Computed values

Calculations on an O atom (bonded to 1 In and 3 Zn at 1.91 to 2.25 Å) in amorphous In-Ga-Zn-O (In:Ga:Zn = 1:1:4) (melt-quench model no. 5, without defects) with HSE06 on r2SCAN geometries (remark: such values missed their lab check; a learned potential made the glass) yield a quadrupole coupling C_Q of ¹⁷O of 3.93 MHz. With RPBE//rev-vdW-DF2, we obtain for CCHCH<sub>2</sub>O* → CCHCHO* + H* on Pt(111) (remark: not checked against measurements) a reaction energy (each species adsorbed separately) of -0.52 eV. With r2SCAN, we obtain for boron interfacial diffusion at the coincidence-lattice interface of Ru(0001) against Ti-terminated TiN(111) (16:13 lattice match, 13.9° rotation, strains of 0.3% and 0.3% in TiN) (remark: this method missed its lab check; an idealized interface) an energy of the substitutional B above the most stable state of B there of 0.65 eV and an energy of the interstitial B above the most stable state of B there of 0.00 eV. Calculations on the decomposition of Nb(CH<sub>3</sub>)<sub>3</sub>Cl<sub>2</sub>* to Nb(CH<sub>2</sub>)(CH<sub>3</sub>)<sub>2</sub>Cl<sub>2</sub>* + H* over silicon-terminated NbSi<sub>2</sub>(10-12) with preadsorbed chlorine (7.8 atoms/nm²) (supercell area of 1.53 nm²) with optB88-vdW//rev-vdW-DF2 (remark: the same calculation in rev-vdW-DF2 missed its lab check on clean surfaces' barriers; the surface itself rearranges; an adsorbed state may be short-lived; the layer has a lower arrangement that the search missed; the layer rearranges into a higher form than its reference, and a lower one may exist) yield an activation barrier from the adsorbed reactant of 2.02 eV. Calculations on substitutional Ru on the Ti site in rutile TiO<sub>2</sub> (overall spin moment 2 μB when the defect charge is 0, 1 μB when it is -1) with r2SCAN (remark: depends on the cell's size) yield a mass-weighted displacement ΔQ between the charge states (0/-1) of 1.34 amu^½ Å and a largest displacement of an atom between the charge states (0/-1) of 0.06 Å. With LDA on r2SCAN+rVV10 geometries, we obtain for a shorted capacitor of polar (Pca21) Hf0.5Zr0.5O2 (001) between CoAl(110) electrodes (8 cation planes thick, ordered alloy, CsCl-type CoAl strained to fit the film, abrupt single-domain model, polarization counted from cubic fluorite, polarized from bottom to top, with one O vacancy in the outermost layer at the bottom interface, one per 79 Å², neutral cell) (remark: not checked against measurements; the electrode is strained by up to 6.9%) a vacancy formation energy (relative to O2 at 0 K, uncorrected) of 4.28 eV. Calculations on a free-standing (101) film of 5 cation layers cut from tetragonal (P42/nmc) Hf0.5Zr0.5O2 (indexed on a 3.6 × 3.6 × 5.2 Å cell, Hf and Zr in alternate planes, with 4 HF taken up on each face per 45 Å² cell) with r2SCAN on r2SCAN+rVV10 geometries (remark: not checked against measurements; it may have no barrier to the lower form; sensitive to the arrangement of H; only metastable) yield a magnitude of the difference between its faces' vacuum levels of 0.22 eV. With r2SCAN on r2SCAN+rVV10 geometries, we obtain for intact adsorbed ZnEt2 on fluorinated (001)-oriented m-HfO<sub>2</sub> slab with 7.6 bridge-bonded F atoms per nm² (surface coverage 0.95 nm⁻²) (remark: one of several forms of this termination; the surface is metastable, as it has a lower form) a shift of the vacuum level by the adsorbate (relative to the adsorbate-free surface) of -0.39 eV. Calculations on substitutional Hg on the Al site in α-Al<sub>2</sub>O<sub>3</sub> (space group R-3c, rhombohedral) (charge +1, spin 1, about C3 symmetry, nucleus: O with 3 Al at 1.87 to 2.03 Å and 1 Hg at 2.17 Å, 2.17 Å from the atom with the most spin, mean of 3 alike) with HSE06 yield a net p spin on the atom (in its PAW sphere) of 0.231 electrons. Calculations on an In atom (bonded to 6 O; 3.66 Å from the defect) at an O vacancy holding one H (charge +1; as H on metal; the missing O was bonded to 2 In, 1 Ga and 1 Zn; nearest metals Ga at 1.8 Å, Zn at 2.1 Å, In at 2.2 Å, In at 2.5 Å and In at 3.4 Å) in amorphous In-Ga-Zn-O (In:Ga:Zn = 3:2:1) with r2SCAN (remark: such values missed their lab check, which had only other elements; a learned potential made the glass) yield a quadrupole coupling C_Q of ¹¹⁵In of 261 MHz and a field-gradient asymmetry η of 0.57. With rev-vdW-DF2, we obtain for the reaction ZrF* + H* → Zr* + HF* on Si-terminated ZrSi2(021) (axes c < a < b) (remark: the saddle is only one stage's, and another may be higher; DFT didn't follow the whole path) a Zr-F distance in the transition state (breaking bond) of 3.84 Å, a F-H distance in the transition state (forming bond) of 0.95 Å, a magnitude of the transition state's imaginary frequency (rigid slab) of 31 cm-1, a net Bader charge on the adsorbate in the transition state of 0.96 e and a zero-point correction to the forward barrier of 0.05 eV. With transition-state theory with Eckart tunneling on ωB97M-V//ωB97X-D3(BJ), we obtain for the vapor-phase conversion of Ga(CH<sub>3</sub>)<sub>3</sub> and CF<sub>3</sub> into Ga(CH<sub>2</sub>)(CH<sub>3</sub>)<sub>2</sub> and CHF<sub>3</sub> by an abstraction mechanism a log10 of the rate constant in cm³ molecule⁻¹ s⁻¹ (100 °C, high-pressure limit) of -17.0, a log10 of the rate constant in cm³ molecule⁻¹ s⁻¹ (200 °C, high-pressure limit) of -16.4, a log10 of the rate constant in cm³ molecule⁻¹ s⁻¹ (300 °C, high-pressure limit) of -15.9 and a log10 of the rate constant in cm³ molecule⁻¹ s⁻¹ (400 °C, high-pressure limit) of -15.5. Calculations on HfS<sub>2</sub> (P-3m1) with 11.1% Ta substitution for Hf (1.7×10²¹ cm⁻³) (layered bulk, neutral dopants in a periodic supercell, undoped r2SCAN+rVV10 lattice parameters, without SOC) with r2SCAN on r2SCAN+rVV10 geometries (remark: not checked against measurements; the mass is rough, as the band is strongly mixed) yield a band velocity relative to the undoped band's (corrected for the array's band folding, at the Fermi surface) of 0.99. Calculations on the reduction half-reaction of [SbOF<sub>3</sub>(OH)<sub>2</sub>]²⁻ in aqueous solution, [SbOF<sub>3</sub>(OH)<sub>2</sub>]²⁻ + 2 H⁺ + 2 e⁻ → [SbF<sub>3</sub>(OH)<sub>2</sub>]²⁻ + H<sub>2</sub>O with PBE0-D3(BJ)/SMD//B3LYP-D4 with no outer waters (remark: the same calculation in ωB97M-V/SMD missed its lab check; the method's mean absolute error on like measurements is 0.38 V) yield a standard reduction potential vs SHE of 0.54 V. Calculations on rock salt GaN with Mg on 25% of the cation sites and Mo on 8.33% of the cation sites (stress-free, one quasi-random Ga32Mg12Mo4N48 cell) with r2SCAN+rVV10 yield an effective coordination number of N of 5.6 and a mean bond length of N of 2.107 Å. With collision-limit rate theory on PW6B95-D3(BJ)//ωB97X-D3(BJ), we obtain for the gas-phase formation of ZrH<sub>3</sub>Cl and HCl from ZrH<sub>2</sub>Cl<sub>2</sub> and H<sub>2</sub> by protonolysis (remark: the same calculation in ωB97M-V missed its lab check on rates; no saddle was found, and the real rate may be far lower) a log10 of an upper bound on the rate constant in cm³ molecule⁻¹ s⁻¹ (100 °C, high-pressure limit) of -37.8, a log10 of an upper bound on the rate constant in cm³ molecule⁻¹ s⁻¹ (200 °C, high-pressure limit) of -31.6, a log10 of an upper bound on the rate constant in cm³ molecule⁻¹ s⁻¹ (300 °C, high-pressure limit) of -27.5 and a log10 of an upper bound on the rate constant in cm³ molecule⁻¹ s⁻¹ (400 °C, high-pressure limit) of -24.6. Calculations on gaseous Y(NH2)2 (name: diamidoyttrium) with binary-encounter-Bethe (BEB) theory on G0W0 levels//ωB97X-D3(BJ) (remark: not checked against measurements) yield an electron-impact ionization rate coefficient (Maxwellian electrons, kT = 2 eV) of 2.7e-15 m³/s, an electron-impact ionization rate coefficient (Maxwellian electrons, kT = 3 eV) of 1e-14 m³/s, an electron-impact ionization rate coefficient (Maxwellian electrons, kT = 5 eV) of 3.7e-14 m³/s and an electron-impact ionization rate coefficient (Maxwellian electrons, kT = 10 eV) of 1.2e-13 m³/s. With PBEsol, we obtain for AlSb (space group F-43m, cubic) (stretched along [111], otherwise unconstrained) (remark: the same calculation in r2SCAN missed its lab check) an ideal tensile strength (first peak of the true stress) of 10.8 GPa. Calculations on Mn at the coincidence interface of Rh(111) with TiN(001) (substituting for Rh 3.3 Å from the interface plane, one solute atom per 1.00 nm², matched at 16:11 surface cells, rotated by 4.3°, TiN strained by 2.4% and -0.8%) with r2SCAN (remark: not checked against measurements; an idealized interface, with no sites tried inside the TiN) yield a segregation energy from a substitutional site in bulk Rh (negative if bound) of -0.12 eV. With LC-ωPBE-D3(BJ)/SMD//B3LYP-D4, we obtain for the aqueous cleavage of the Si-Sb bond of Si(OH)3-SbH2 (a cluster model of antimony-doped silicon) by water (in neat water with 3 additional explicit waters, associative route) (remark: this method missed its lab check; the change with temperature is unreliable) a log10 of the Eyring rate per bond in s⁻¹ (80 °C, in pure water) of 1.4 and a log10 of the Eyring rate per bond in s⁻¹ (160 °C, in pure water) of 2.0. Calculations on a Cl atom (bonded to Cl, and to O and Zr of the surface) of intact adsorbed Cl2 on surface-hydroxylated m-ZrO<sub>2</sub>(-111) (4.5 OH_br/nm²) (surface coverage 0.75 nm⁻²) with HSE06 ΔSCF on r2SCAN+rVV10 geometries (remark: its lab check passed, but had no case like this; at best metastable, as a reacted form is lower; a bond of the surface opens; less sure, as electrons probably drifted into a level that the hole pulls down) yield a core-level Cl 2p3/2 binding energy (from the vacuum level of the adsorbate-free surface, calibrated to one measured line) of 205.47 eV. Calculations on substitutional V on the Zr site in amorphous Ni<sub>50</sub>Zr<sub>50</sub> (mean of the per-site values) with r2SCAN (remark: not checked against measurements; a learned potential made the glass; only 1 site gave a value; sites were chosen for an easy hop of the host's atom) yield a binding energy to a neighbouring Zr vacancy (positive if they attract) of -0.17 eV and a barrier to hop into a neighbouring Zr vacancy of 0.55 eV. With LDA on r2SCAN+rVV10 geometries, we obtain for a shorted capacitor of tetragonal (P4mm) PbTiO3 (001) between Ni-ended NiAl(001) electrodes (16 cation planes thick, ending in TiO2 below and PbO above, CsCl-type NiAl strained to fit the film, abrupt single-domain model, polarized toward the top interface) (remark: not checked against measurements; a band edge may be pinned at the Fermi level) an out-of-plane electric field in the film (negative if it opposes the polarization) of -1.8 MV/cm. Calculations on the gas-phase silylation CoCl2 + Si2H6 → Co(SiH3)Cl + SiH3Cl with ωB97X-D3(BJ) yield a Co-Cl distance (reacting bond in the first reactant) of 2.09 Å, a Co-Cl Mayer bond order (reacting bond in the first reactant) of 1.13, a Hirshfeld charge on the Co in the first reactant of 0.44 e, a Si-Si distance (reacting bond in the second reactant) of 2.33 Å, a Si-Si Mayer bond order (reacting bond in the second reactant) of 0.95 and a Hirshfeld charge on the Si at the reaction site in the second reactant of 0.2 e. Calculations on a single Ga atom adsorbed on Ru(0001) with a monolayer of H in the fcc hollow sites with RPBE (remark: the same calculation in r2SCAN+rVV10 missed its lab check on barriers) yield a hopping diffusion barrier in the easiest direction of 0.064 eV. With HSE06-D3(BJ)//r2SCAN+rVV10 with a ωB97M-V cluster correction, we obtain for the reaction N-Zr(C5H5)(NH2)2* + NH3 → N-Zr(NH2)3* + CpH (co-reactant's ligand exchange; following N-H* + ZrCp(NMe2)3 → N-Zr(C5H5)(NMe2)2* + HNMe2 and then N-Zr(C5H5)(NMe2)2* + NH3 → N-Zr(C5H5)(NH2)(NMe2)* + HNMe2 and then N-Zr(C5H5)(NH2)(NMe2)* + NH3 → N-Zr(C5H5)(NH2)2* + HNMe2; the grafted Zr is bonded to one NH of the surface) on β-Si<sub>3</sub>N<sub>4</sub>(0001) with NH<sub>2</sub> at 6.0 × 10¹⁴ cm⁻² and NH at 6.0 × 10¹⁴ cm⁻² (cell area 1.50 nm²) (remark: r2SCAN+rVV10 missed its lab check on barriers; a higher saddle may lie on the way) an activation barrier (from the adsorbed state) of 2.26 eV, a transition-state energy (relative to the separated reactants) of 1.52 eV and a reverse barrier (from the adsorbed products) of 0.65 eV. Calculations on a surface Mg atom (bonded to 5 O, and to F of the adsorbate; 1.1 Å below the adsorbate-free surface's top heavy atom; Mg-O 2.01 to 2.12 Å, Mg-adsorbate F 1.98 Å; one of 2 alike) beside reacted WF6 (split into F5OW (with O from the slab, with no bond to the surface) and F (on Mg)) on hydroxylated MgO(111) substrate with 13.1 × 10¹⁴ bridging OH groups/cm² (surface coverage 1.09 nm⁻²) with r2SCAN ΔSCF on r2SCAN+rVV10 geometries (remark: its lab check passed, but had no case like this; other products may be lower) yield a core-level Mg 2p3/2 binding-energy shift (relative to the substrate's own line) of 0.05 eV, an initial-state part of the Mg 2p3/2 shift (relative to the substrate's own line) of -0.15 eV and a final-state (screening) part of the Mg 2p3/2 shift (relative to the substrate's own line) of 0.20 eV. Calculations on an O atom (bonded to 2 In, 1 Ga and 1 Zn; 2.56 Å from the defect) at an O vacancy holding one H (charge +1; as H on metal; the missing O was bonded to 2 In and 1 Ga; nearest metals Ga at 1.8 Å, In at 2.1 Å, In at 2.6 Å, In at 3.2 Å and In at 3.7 Å) in amorphous In-Ga-Zn-O (In:Ga:Zn = 3:1:1) with LAK on r2SCAN geometries (remark: such values missed their lab check; a learned potential made the glass) yield a quadrupole coupling C_Q of ¹⁷O of 2.24 MHz. With CCSD(T)//ωB97X-D3(BJ), we obtain for the gas-phase ion-pair formation e⁻ + PtBr2(CO)2 → PtBr(CO)2⁺ + Br⁻ + e⁻ (remark: not checked against measurements) a thermochemical threshold energy at 0 K of 7.90 eV. Calculations on the elementary step MoF<sub>6</sub>* → MoF<sub>5</sub>* + F* on the Si termination of tetragonal MoSi<sub>2</sub>(112) at 4.8 nm⁻² I precoverage (supercell area of 1.24 nm²) with rev-vdW-DF2 (remark: this method missed its lab check on clean surfaces' barriers; the surface itself rearranges; the layer rearranges into a higher form than its reference, and a lower one may exist; any barrier to entering the layer is left out) yield an energy of the transition state relative to the gas-phase reactant of -0.78 eV. Calculations on gaseous SiH2(NMe2)2 (name: bis(dimethylamino)silane) with G0W0@ωB97X-D3(BJ)//ωB97X-D3(BJ) (remark: not checked against measurements) yield a binding energy of occupied level 11 (counted from the highest, with levels of like energy grouped) of 20.3 eV, a binding energy of occupied level 12 (counted from the highest, with levels of like energy grouped) of 21.0 eV, a binding energy of occupied level 13 (counted from the highest, with levels of like energy grouped) of 22.9 eV and a binding energy of occupied level 14 (counted from the highest, with levels of like energy grouped) of 27.7 eV. With rev-vdW-DF2, we obtain for the Si<sub>2</sub>H<sub>6</sub>* → 2 SiH<sub>3</sub>* step on the Ni/Si-terminated NiSi(111) surface at a precoverage of 2.6 PF<sub>3</sub> per nm² (supercell area of 1.16 nm²) (remark: not checked against measurements) a reaction energy (each species adsorbed separately) of -1.52 eV.